CaAu4Cd2 [#139] by HSE12 => calculated energy gap 0.0 eV
(001) Ba2NiO4 surface [#139], 12.9 Å thick film by DFT-PBEsol => calculated energy gap 0.0 eV